At the rVV10 level, arsenic sulfoiodide [P-1] shows a conduction-band effective mass of 0.49 m0. At the HSE level, CaGe<sub>2</sub>Pt [R-3m] shows a N(E) within ~0.2 eV of E<sub>F</sub> of 0.237 states/eV per atom and a Fermi velocity averaged over the Fermi surface of 9.515 10⁵ m/s. At the AM05 level, Al<sub>5</sub>Mo [P6<sub>3</sub>22] (remark: doubtful: it includes the strain energy of another functional's geometry) shows a formation enthalpy of -0.24 eV per atom. According to GGA-PBEsol, Co<sub>4</sub>P<sub>4</sub>SSe<sub>3</sub> [R3] (+1% biaxial strain in the (11-20) plane) has a mean atomic volume of 14.0 Å³/atom. According to GGA-PBEsol, AsBaO<sub>6</sub>Sb [P312] has a conduction-band effective mass of 0.44 m0. According to HSE, WMn2Ge [P4/mmm] (+2.25% biaxial strain in the (001) plane, other dimensions held) has a calculated E<sub>g</sub> of 0.00 eV. According to vdW-DF, S<sub>8</sub>Sb<sub>3</sub>V [R-3m] has a N(E) within ~0.4 eV of E<sub>F</sub> of 0.320 states/eV per atom, a spin polarization near the Fermi level of 13.50 % and a maximum spin magnetic moment on a single atom of 1.483 Bohr magnetons. At the PET-OMat-S (machine-learned potential) level, Mo<sub>2</sub>N<sub>5</sub>W<sub>3</sub> [Cm] shows a lowest optical-branch frequency at the BZ center (negative for an imaginary mode) of 110.7 1/cm. According to r²SCAN, theta-TaN [P-6m2] (+2.25% shear strain between [1-100] and [11-20]) has a N(E) within ~0.2 eV of E<sub>F</sub> of 0.022 states/eV per atom, a strain-induced change in total energy of 3.977 meV/atom and a shear stress of 5.391 GPa. According to r²SCAN, Au<sub>4</sub>Sb<sub>2</sub>Sr [R-3m] has an a-axis lattice constant of 4.715 Å, a c lattice constant of 25.81 Å, a ρ of 11.22 g/cm3 and a mean NN distance of 2.826 Å. At the B3LYP level, Ti4SnS10 [C2/m] shows a calculated E<sub>g</sub> (direct) of 1.399 eV. At the GGA-PBEsol level, vanadium tetraphosphide [C2/c] shows a mean atomic volume of 15.3 Å³/atom. According to PET-OMat-S (machine-learned potential), AlGa<sub>2</sub>Gd<sub>3</sub>Ni<sub>3</sub> [Amm2] has a formation enthalpy of -0.61 eV per atom. At the GGA-PBEsol level, As<sub>2</sub>Au<sub>2</sub>BaCa [P-3m1] shows a mean atomic volume of 24.2 Å³/atom. According to r²SCAN, NiRh [I4<sub>1</sub>/amd] has an a-axis lattice constant of 3.616 Å, a c lattice constant of 7.457 Å, a ρ of 11.01 g/cm3 and a mean NN distance of 2.557 Å. According to r2SCAN+SOC, Ta4AlW5 [P4/mmm] (+2.4% biaxial strain in the (100) plane) has a calculated E<sub>g</sub> of 0.00 eV.